NiMnSe4 (P2/m); r2SCAN+rVV10; ΔHf -0.47 eV atom⁻¹
SrLuCuSe2S (Cmcm); r2SCAN meta-GGA; ΔHf -1.82 eV atom⁻¹
LiMoO2 (R-3m); r2SCAN+U; ΔHf -2.06 eV atom⁻¹
AgBi2SbS6 (R3); r2SCAN+rVV10; ΔHf -0.26 eV atom⁻¹
YSc2PuO8 (Cmmm); r2SCAN meta-GGA; ΔHf -3.25 eV atom⁻¹
VCr3Ir4 (I4/mmm); r2SCAN meta-GGA; ΔHf -0.33 eV atom⁻¹
ScRuCuAl (Pmmm); r2SCAN meta-GGA; ΔHf -0.51 eV atom⁻¹
Rb2Pt3USe6 (Fmmm); r2SCAN+rVV10; ΔHf -1.01 eV atom⁻¹
TaCu5Au4 (P4/mmm); r2SCAN meta-GGA; ΔHf -0.01 eV atom⁻¹
Rb2CuZnF6 (P4/mmm); r2SCAN meta-GGA; ΔHf -2.58 eV atom⁻¹
Rb2VO3 (Cmcm); r2SCAN+U; ΔHf -2.25 eV atom⁻¹
PtGeO4 (Cmmm); r2SCAN meta-GGA; ΔHf -1.18 eV atom⁻¹
Hf4CuGa3 (Pmm2); r2SCAN meta-GGA; ΔHf -0.46 eV atom⁻¹
Cs3PbNp3S8 (R-3m); r2SCAN+rVV10; ΔHf -1.67 eV atom⁻¹
Ba4Ca5 (I4/mmm); r2SCAN meta-GGA; ΔHf 0.03 eV atom⁻¹
GdSiO3(OH) (P21/c); r2SCAN meta-GGA; ΔHf -2.91 eV atom⁻¹